Relaxed structures from a DFT study of Sn on Zn's site at the threading edge (a-type) dislocation in ZnO (P63mc)

They can include metastable forms and reference structures, such as a clean host or a free molecule. Learned potentials proposed many of the starting structures, and made any amorphous part.

The defect in the dipole's cell (O340SnZn339), relaxed in r2SCAN:
680
Lattice="27.3351 0 0 1.646 28.0585 -0.0001 0 0 10.4225" pbc="T T T"
Zn 19.647 0.134 0.001
Zn 23.019 0.173 0.007
Zn 26.481 0.367 0.001
Zn 2.606 0.568 0.001
Zn 6.02 0.686 -0.001
Zn 9.08 9.143 0.003
Zn 7.659 17.728 0
Zn 2.904 20.456 0.005
Zn 6.073 20.528 0.003
Zn 9.258 20.528 0.001
Zn 28.472 23.167 0.035
Zn 4.401 23.259 0.004
Zn 7.685 23.297 0.002
Zn 22.941 25.438 0.016
Zn 19.544 25.516 -0.001
Zn 26.506 25.684 0.039
Zn 2.605 25.894 0.008
Zn 5.992 26.003 0.003
Zn 9.35 26.017 0
O 3.336 8.884 1.946
O 9.105 9.19 1.944
O 6.174 9.264 1.93
O 19.759 11.254 1.945
O 22.865 11.256 1.945
O 16.697 11.419 1.949
O 25.937 11.417 1.948
O 1.598 11.698 1.948
O 10.733 11.93 1.945
O 4.556 11.989 1.94
O 7.665 12.095 1.948
O 21.299 14.053 1.923
O 18.266 14.224 1.934
O 24.363 14.185 1.931
O 15.275 14.484 1.945
O 27.329 14.531 1.945
O 12.285 14.717 1.95
O 2.999 14.757 1.949
O 22.807 16.857 1.876
O 19.808 16.995 1.906
O 16.854 17.321 1.938
O 25.723 17.374 1.944
O 21.343 19.775 1.871
O 18.515 20.157 1.924
O 23.974 20.188 1.931
O 25.252 23.041 1.901
O 19.652 0.112 1.993
O 16.259 0.228 1.987
O 23.013 0.155 1.999
O 12.822 0.444 1.985
O 26.489 0.355 1.989
O 2.604 0.542 1.99
O 9.404 0.643 1.99
O 6.021 0.677 1.992
O 17.979 2.877 1.982
O 21.329 2.851 1.983
O 24.707 2.914 1.985
O 14.589 3.011 1.981
O 0.819 3.088 1.982
O 11.154 3.233 1.986
O 4.276 3.308 1.989
O 7.712 3.461 2.001
O 19.672 5.599 1.972
O 22.995 5.606 1.973
O 16.349 5.673 1.972
O 26.347 5.697 1.972
O 12.984 5.836 1.974
O 2.423 5.891 1.972
O 9.542 6.121 1.986
O 5.895 6.219 1.99
O 21.321 8.4 1.959
O 18.144 8.45 1.959
O 24.503 8.458 1.958
O 15.013 8.603 1.958
O 27.64 8.625 1.956
O 11.962 8.818 1.954
O 13.685 11.646 1.951
O 6.09 14.894 1.954
O 9.224 14.88 1.955
O 1.431 17.549 1.954
O 13.847 17.527 1.952
O 4.52 17.686 1.961
O 7.657 17.731 1.962
O 10.784 17.676 1.959
O 15.505 20.332 1.951
O 27.099 20.322 1.957
O 2.893 20.451 1.969
O 6.069 20.526 1.969
O 9.255 20.527 1.967
O 12.412 20.457 1.961
O 20.997 22.681 1.989
O 17.595 22.957 1.972
O 14.268 23.142 1.971
O 28.455 23.137 2
O 4.399 23.248 1.979
O 7.684 23.288 1.977
O 10.971 23.253 1.974
O 22.983 25.405 2.011
O 19.561 25.494 1.994
O 16.112 25.728 1.983
O 26.5 25.705 2.013
O 2.599 25.867 1.991
O 12.711 25.918 1.982
O 5.991 25.988 1.987
O 9.35 26.005 1.985
Zn 22.824 18.655 2.503
Zn 19.814 18.827 2.539
Zn 19.647 2 2.603
Zn 23.027 2.046 2.606
Zn 16.253 2.113 2.601
Zn 26.472 2.233 2.605
Zn 12.822 2.327 2.601
Zn 2.595 2.426 2.605
Zn 9.386 2.535 2.604
Zn 6.026 2.567 2.606
Zn 21.334 4.726 2.601
Zn 17.995 4.753 2.599
Zn 24.689 4.793 2.6
Zn 14.633 4.886 2.598
Zn 0.758 4.961 2.598
Zn 11.213 5.106 2.601
Zn 4.215 5.181 2.604
Zn 7.709 5.362 2.606
Zn 16.533 7.532 2.599
Zn 19.718 7.466 2.599
Zn 22.928 7.473 2.598
Zn 26.121 7.555 2.598
Zn 1.914 7.705 2.596
Zn 13.413 7.666 2.598
Zn 10.385 7.849 2.599
Zn 4.909 7.914 2.595
Zn 18.177 10.305 2.594
Zn 21.313 10.258 2.592
Zn 24.451 10.315 2.593
Zn 15.111 10.459 2.593
Zn 27.533 10.479 2.592
Zn 3.189 10.732 2.585
Zn 12.101 10.67 2.589
Zn 9.151 11.022 2.606
Zn 6.136 11.086 2.601
Zn 19.732 13.099 2.581
Zn 22.871 13.105 2.579
Zn 16.683 13.271 2.584
Zn 25.96 13.267 2.583
Zn 13.693 13.503 2.585
Zn 1.584 13.556 2.584
Zn 4.587 13.825 2.598
Zn 10.701 13.771 2.597
Zn 7.653 13.928 2.606
Zn 21.271 15.886 2.559
Zn 24.425 16.025 2.566
Zn 18.226 16.067 2.572
Zn 15.274 16.34 2.583
Zn 27.315 16.395 2.582
Zn 3.018 16.603 2.597
Zn 12.267 16.565 2.595
Zn 6.102 16.738 2.605
Zn 9.205 16.725 2.604
Zn 16.948 19.175 2.58
Zn 25.581 19.257 2.576
Zn 1.364 19.398 2.597
Zn 13.92 19.38 2.592
Zn 4.502 19.537 2.603
Zn 10.816 19.528 2.6
Zn 7.663 19.584 2.604
Zn 22.378 21.345 2.563
Zn 19.202 21.912 2.554
Zn 15.887 22.162 2.576
Zn 26.829 22.163 2.584
Zn 2.788 22.307 2.604
Zn 12.595 22.31 2.591
Zn 6.052 22.386 2.603
Zn 9.321 22.386 2.6
Zn 21.241 24.554 2.597
Zn 17.776 24.815 2.593
Zn 24.803 24.777 2.601
Zn 14.366 25.008 2.594
Zn 28.256 24.998 2.61
Zn 4.323 25.115 2.605
Zn 11.01 25.12 2.601
Zn 7.675 25.156 2.604
Zn 22.983 27.317 2.612
Zn 19.572 27.383 2.602
Zn 16.134 27.606 2.6
Zn 26.446 27.574 2.611
Zn 2.569 27.744 2.607
Zn 12.714 27.798 2.601
Zn 5.989 27.866 2.606
Zn 9.351 27.881 2.606
Zn 7.615 8.35 2.773
O 22.845 18.642 4.449
O 4.888 7.909 4.546
O 6.153 11.04 4.546
O 19.725 13.091 4.54
O 22.876 13.095 4.54
O 16.672 13.261 4.549
O 25.975 13.254 4.545
O 21.268 15.871 4.51
O 24.44 16.006 4.522
O 18.225 16.061 4.532
O 19.836 18.828 4.49
O 16.961 19.165 4.549
O 22.457 21.417 4.549
O 19.649 2.013 4.593
O 16.253 2.13 4.589
O 23.029 2.061 4.595
O 12.823 2.342 4.59
O 26.468 2.251 4.591
O 2.593 2.442 4.593
O 9.39 2.534 4.597
O 6.021 2.565 4.598
O 21.334 4.738 4.581
O 17.997 4.765 4.58
O 24.687 4.808 4.581
O 14.635 4.899 4.58
O 0.754 4.977 4.58
O 11.212 5.119 4.588
O 4.22 5.196 4.59
O 7.719 5.32 4.605
O 16.535 7.534 4.564
O 19.718 7.469 4.566
O 22.925 7.477 4.565
O 26.117 7.558 4.562
O 1.906 7.705 4.556
O 13.414 7.666 4.56
O 10.386 7.847 4.556
O 7.595 8.04 4.612
O 18.171 10.3 4.556
O 21.312 10.255 4.555
O 24.455 10.309 4.556
O 15.103 10.45 4.558
O 27.539 10.47 4.555
O 3.195 10.732 4.55
O 12.09 10.664 4.555
O 9.126 10.965 4.555
O 1.599 13.546 4.553
O 13.678 13.49 4.554
O 10.682 13.746 4.557
O 4.603 13.806 4.554
O 7.651 13.903 4.558
O 15.267 16.327 4.552
O 27.331 16.382 4.553
O 3.031 16.592 4.561
O 12.257 16.55 4.561
O 6.107 16.727 4.565
O 9.2 16.712 4.565
O 25.613 19.237 4.554
O 1.37 19.394 4.569
O 13.925 19.369 4.563
O 4.503 19.533 4.573
O 10.816 19.52 4.57
O 7.663 19.58 4.573
O 19.217 21.92 4.566
O 15.887 22.162 4.573
O 26.811 22.158 4.574
O 2.771 22.308 4.588
O 12.594 22.31 4.577
O 6.044 22.39 4.584
O 9.317 22.388 4.581
O 21.246 24.574 4.609
O 17.781 24.828 4.59
O 24.786 24.774 4.602
O 14.368 25.018 4.586
O 28.245 25.005 4.605
O 4.315 25.124 4.593
O 11.009 25.129 4.587
O 7.671 25.165 4.59
O 22.988 27.324 4.612
O 19.574 27.401 4.599
O 16.136 27.623 4.591
O 26.438 27.584 4.603
O 2.563 27.759 4.597
O 12.715 27.809 4.591
O 5.984 27.876 4.595
O 9.349 27.89 4.594
Zn 5.956 6.277 5.146
Zn 21.383 19.774 5.11
Zn 19.647 0.132 5.212
Zn 16.256 0.247 5.207
Zn 23.01 0.182 5.218
Zn 26.488 0.38 5.219
Zn 12.822 0.461 5.206
Zn 2.605 0.565 5.212
Zn 9.404 0.65 5.208
Zn 6.02 0.684 5.211
Zn 17.976 2.894 5.204
Zn 21.327 2.87 5.209
Zn 24.707 2.937 5.205
Zn 14.587 3.029 5.2
Zn 0.821 3.113 5.203
Zn 4.282 3.333 5.2
Zn 11.152 3.251 5.199
Zn 7.711 3.443 5.203
Zn 19.671 5.609 5.198
Zn 22.996 5.617 5.198
Zn 16.344 5.68 5.192
Zn 26.354 5.707 5.189
Zn 12.971 5.842 5.179
Zn 2.446 5.903 5.171
Zn 9.508 6.142 5.16
Zn 18.143 8.448 5.198
Zn 21.32 8.401 5.198
Zn 24.501 8.455 5.196
Zn 15.015 8.595 5.195
Zn 27.635 8.616 5.194
Zn 11.969 8.811 5.194
Zn 3.32 8.883 5.19
Zn 9.079 9.142 5.214
Zn 6.172 9.231 5.202
Zn 19.755 11.25 5.196
Zn 22.866 11.252 5.195
Zn 16.691 11.412 5.193
Zn 25.942 11.408 5.194
Zn 13.68 11.636 5.193
Zn 1.598 11.691 5.189
Zn 10.718 11.906 5.197
Zn 4.563 11.972 5.195
Zn 7.663 12.078 5.207
Zn 21.298 14.047 5.184
Zn 18.261 14.221 5.183
Zn 24.372 14.175 5.186
Zn 15.266 14.472 5.188
Zn 27.337 14.522 5.183
Zn 3.009 14.745 5.198
Zn 12.273 14.701 5.197
Zn 6.094 14.886 5.206
Zn 9.219 14.87 5.206
Zn 22.808 16.864 5.153
Zn 19.818 17.002 5.165
Zn 16.854 17.31 5.182
Zn 25.722 17.356 5.17
Zn 1.437 17.536 5.202
Zn 13.845 17.515 5.199
Zn 4.525 17.68 5.21
Zn 7.659 17.728 5.211
Zn 10.783 17.668 5.208
Zn 18.548 20.136 5.186
Zn 23.972 20.105 5.195
Zn 15.52 20.321 5.2
Zn 27.1 20.304 5.22
Zn 2.895 20.446 5.218
Zn 6.07 20.526 5.214
Zn 9.258 20.527 5.212
Zn 12.42 20.453 5.208
Zn 21.024 22.673 5.183
Zn 17.614 22.951 5.191
Zn 14.278 23.145 5.203
Zn 28.443 23.139 5.214
Zn 4.391 23.255 5.219
Zn 7.683 23.295 5.213
Zn 10.976 23.258 5.209
Zn 22.966 25.421 5.221
Zn 19.558 25.508 5.211
Zn 16.115 25.74 5.206
Zn 26.494 25.729 5.224
Zn 2.595 25.885 5.22
Zn 12.714 25.928 5.208
Zn 5.988 26 5.214
Zn 9.35 26.015 5.211
Zn 25.317 23.083 5.36
O 21.345 19.78 7.043
O 6.174 9.264 7.141
O 21.299 14.055 7.135
O 18.267 14.226 7.145
O 24.362 14.186 7.141
O 22.806 16.866 7.096
O 19.81 17.002 7.115
O 16.853 17.322 7.149
O 25.724 17.372 7.145
O 18.516 20.16 7.142
O 23.98 20.181 7.143
O 19.65 0.114 7.205
O 16.258 0.229 7.198
O 23.015 0.15 7.21
O 26.479 0.34 7.206
O 12.822 0.444 7.196
O 2.6 0.538 7.2
O 9.403 0.643 7.201
O 6.02 0.675 7.203
O 21.331 2.849 7.196
O 17.979 2.878 7.193
O 24.707 2.911 7.196
O 14.589 3.011 7.192
O 0.815 3.083 7.195
O 11.154 3.233 7.197
O 4.274 3.306 7.2
O 7.711 3.461 7.213
O 19.673 5.599 7.184
O 22.995 5.605 7.184
O 16.349 5.673 7.183
O 26.347 5.696 7.184
O 12.984 5.836 7.185
O 2.421 5.889 7.183
O 9.541 6.121 7.198
O 5.894 6.218 7.201
O 21.322 8.4 7.17
O 18.144 8.45 7.17
O 24.503 8.458 7.169
O 15.014 8.604 7.169
O 27.64 8.624 7.168
O 11.962 8.818 7.165
O 3.336 8.883 7.158
O 9.105 9.19 7.155
O 19.759 11.254 7.157
O 22.865 11.257 7.157
O 16.697 11.42 7.16
O 25.937 11.417 7.159
O 13.685 11.646 7.162
O 1.598 11.698 7.159
O 10.733 11.93 7.156
O 4.556 11.989 7.151
O 7.664 12.095 7.159
O 15.275 14.484 7.157
O 27.329 14.531 7.155
O 12.285 14.717 7.161
O 3 14.757 7.16
O 6.09 14.895 7.166
O 9.224 14.881 7.166
O 1.432 17.546 7.164
O 13.847 17.527 7.163
O 4.519 17.687 7.172
O 7.657 17.732 7.173
O 10.784 17.676 7.17
O 15.506 20.331 7.161
O 27.098 20.314 7.177
O 2.891 20.453 7.181
O 6.067 20.526 7.18
O 9.254 20.527 7.178
O 12.412 20.457 7.172
O 20.988 22.69 7.176
O 25.123 22.942 7.217
O 17.595 22.957 7.173
O 14.268 23.141 7.18
O 28.42 23.124 7.184
O 4.385 23.244 7.192
O 7.679 23.287 7.188
O 10.97 23.252 7.185
O 22.977 25.407 7.228
O 19.559 25.496 7.206
O 16.111 25.728 7.193
O 26.474 25.671 7.208
O 2.589 25.858 7.202
O 12.71 25.918 7.193
O 5.987 25.985 7.197
O 9.348 26.004 7.196
Zn 22.81 18.666 7.724
Zn 19.828 18.838 7.748
Zn 19.647 2.001 7.814
Zn 23.03 2.041 7.817
Zn 16.253 2.114 7.812
Zn 26.468 2.224 7.817
Zn 12.822 2.327 7.812
Zn 2.594 2.422 7.816
Zn 9.386 2.535 7.814
Zn 6.025 2.566 7.817
Zn 21.335 4.725 7.812
Zn 17.995 4.754 7.81
Zn 24.689 4.791 7.811
Zn 14.633 4.886 7.809
Zn 0.756 4.958 7.81
Zn 11.212 5.106 7.812
Zn 4.214 5.179 7.815
Zn 7.709 5.362 7.817
Zn 16.533 7.533 7.81
Zn 19.719 7.466 7.81
Zn 22.928 7.473 7.809
Zn 26.121 7.555 7.809
Zn 1.913 7.704 7.807
Zn 13.413 7.667 7.809
Zn 10.385 7.849 7.81
Zn 4.909 7.913 7.806
Zn 18.177 10.306 7.805
Zn 21.313 10.258 7.803
Zn 24.451 10.315 7.804
Zn 15.112 10.46 7.804
Zn 27.532 10.479 7.803
Zn 3.189 10.732 7.796
Zn 12.101 10.67 7.8
Zn 9.151 11.023 7.817
Zn 6.136 11.085 7.812
Zn 19.732 13.1 7.792
Zn 22.871 13.106 7.79
Zn 16.684 13.273 7.794
Zn 25.959 13.267 7.793
Zn 13.693 13.503 7.797
Zn 1.583 13.556 7.795
Zn 4.587 13.825 7.809
Zn 10.701 13.771 7.809
Zn 7.652 13.928 7.818
Zn 21.268 15.887 7.768
Zn 24.426 16.027 7.774
Zn 18.229 16.071 7.781
Zn 15.274 16.34 7.795
Zn 27.313 16.395 7.792
Zn 3.019 16.601 7.809
Zn 12.267 16.565 7.806
Zn 6.101 16.74 7.816
Zn 9.205 16.725 7.815
Zn 16.949 19.176 7.793
Zn 25.582 19.247 7.799
Zn 1.367 19.394 7.809
Zn 13.921 19.381 7.803
Zn 4.5 19.54 7.815
Zn 10.815 19.528 7.811
Zn 7.662 19.585 7.815
Zn 22.378 21.356 7.755
Zn 19.206 21.92 7.767
Zn 15.889 22.162 7.783
Zn 26.8 22.152 7.789
Zn 2.762 22.311 7.812
Zn 12.595 22.31 7.8
Zn 6.043 22.387 7.812
Zn 9.318 22.386 7.81
Zn 21.236 24.55 7.808
Zn 17.775 24.813 7.802
Zn 24.778 24.751 7.802
Zn 14.365 25.007 7.804
Zn 28.245 24.983 7.814
Zn 4.318 25.113 7.815
Zn 11.009 25.119 7.811
Zn 7.672 25.155 7.815
Zn 22.982 27.318 7.816
Zn 19.571 27.384 7.813
Zn 26.439 27.545 7.826
Zn 16.134 27.606 7.81
Zn 2.566 27.736 7.818
Zn 12.713 27.797 7.811
Zn 5.987 27.864 7.816
Zn 9.35 27.881 7.817
Zn 7.615 8.351 7.985
O 21.272 15.871 9.72
O 24.444 16 9.731
O 18.216 16.05 9.741
O 22.852 18.655 9.672
O 19.806 18.801 9.7
O 22.219 21.37 9.711
O 19.65 2.013 9.804
O 16.254 2.132 9.8
O 23.032 2.053 9.806
O 26.465 2.242 9.802
O 12.822 2.345 9.801
O 2.593 2.444 9.804
O 9.39 2.535 9.808
O 6.021 2.567 9.809
O 21.336 4.735 9.792
O 17.998 4.765 9.791
O 24.687 4.805 9.792
O 14.635 4.901 9.791
O 0.753 4.974 9.791
O 11.211 5.12 9.799
O 4.22 5.196 9.801
O 7.718 5.321 9.816
O 16.535 7.533 9.775
O 19.719 7.468 9.777
O 22.925 7.476 9.776
O 26.116 7.557 9.773
O 1.906 7.703 9.767
O 13.413 7.666 9.771
O 10.386 7.847 9.767
O 4.888 7.909 9.758
O 7.595 8.04 9.824
O 18.172 10.299 9.767
O 21.312 10.254 9.766
O 24.455 10.308 9.767
O 15.102 10.448 9.768
O 27.54 10.467 9.766
O 3.196 10.73 9.761
O 12.09 10.664 9.767
O 6.153 11.04 9.757
O 9.126 10.965 9.766
O 19.726 13.09 9.752
O 22.876 13.094 9.751
O 25.976 13.25 9.756
O 16.669 13.256 9.759
O 1.603 13.541 9.764
O 13.677 13.489 9.766
O 10.682 13.746 9.768
O 4.604 13.804 9.765
O 7.651 13.902 9.769
O 15.263 16.325 9.763
O 27.34 16.371 9.764
O 12.255 16.55 9.772
O 3.036 16.589 9.773
O 6.108 16.727 9.776
O 9.2 16.711 9.776
O 16.944 19.161 9.76
O 25.64 19.204 9.769
O 1.39 19.388 9.779
O 13.917 19.368 9.774
O 4.509 19.534 9.785
O 10.814 19.52 9.781
O 7.665 19.579 9.784
O 19.148 21.932 9.776
O 15.864 22.163 9.78
O 26.885 22.187 9.804
O 2.783 22.316 9.796
O 12.586 22.31 9.787
O 6.05 22.39 9.793
O 9.317 22.388 9.791
O 21.231 24.579 9.825
O 24.804 24.728 9.846
O 17.769 24.836 9.8
O 14.363 25.022 9.796
O 28.262 25.015 9.808
O 4.322 25.129 9.803
O 11.008 25.13 9.798
O 7.673 25.166 9.8
O 22.991 27.321 9.82
O 19.572 27.407 9.81
O 26.436 27.549 9.816
O 16.133 27.629 9.802
O 2.566 27.765 9.807
O 12.714 27.811 9.802
O 5.985 27.879 9.805
O 9.349 27.892 9.805
Zn 16.253 0.251 10.418
Zn 12.82 0.465 10.417
Zn 9.403 0.652 10.42
Zn 17.977 2.894 10.416
Zn 21.331 2.867 10.419
Zn 24.708 2.934 10.417
Zn 14.587 3.03 10.411
Zn 0.818 3.108 10.413
Zn 4.282 3.334 10.411
Zn 11.151 3.252 10.411
Zn 7.711 3.444 10.414
Zn 19.672 5.608 10.409
Zn 22.997 5.616 10.409
Zn 16.345 5.679 10.403
Zn 26.354 5.706 10.4
Zn 12.97 5.842 10.39
Zn 2.444 5.9 10.382
Zn 9.508 6.142 10.371
Zn 5.955 6.277 10.357
Zn 18.144 8.447 10.409
Zn 21.32 8.4 10.409
Zn 24.501 8.454 10.408
Zn 15.015 8.594 10.406
Zn 27.635 8.614 10.405
Zn 11.969 8.811 10.406
Zn 3.32 8.881 10.401
Zn 6.172 9.23 10.413
Zn 19.756 11.249 10.406
Zn 22.866 11.25 10.407
Zn 16.69 11.409 10.405
Zn 25.943 11.405 10.405
Zn 13.68 11.635 10.404
Zn 1.599 11.688 10.401
Zn 10.719 11.906 10.408
Zn 4.564 11.971 10.406
Zn 7.663 12.078 10.418
Zn 21.299 14.047 10.395
Zn 18.257 14.213 10.396
Zn 24.373 14.171 10.397
Zn 15.265 14.471 10.398
Zn 27.34 14.514 10.395
Zn 3.011 14.743 10.409
Zn 12.273 14.701 10.408
Zn 6.094 14.886 10.417
Zn 9.219 14.87 10.417
Zn 22.815 16.865 10.355
Zn 19.81 16.982 10.378
Zn 16.852 17.307 10.392
Zn 25.731 17.34 10.389
Zn 1.441 17.531 10.413
Zn 13.843 17.514 10.41
Zn 4.526 17.681 10.421
Zn 10.782 17.668 10.419
Zn 21.341 19.741 10.351
Zn 18.532 20.136 10.385
Zn 23.968 20.126 10.371
Zn 15.511 20.323 10.411
Zn 27.119 20.289 10.419
Zn 12.415 20.454 10.419
Zn 20.945 22.678 10.401
Sn 24.895 22.686 10.367
Zn 17.575 22.964 10.41
Zn 14.264 23.15 10.415
Zn 10.972 23.26 10.42
Zn 16.106 25.748 10.418
Zn 12.71 25.932 10.419
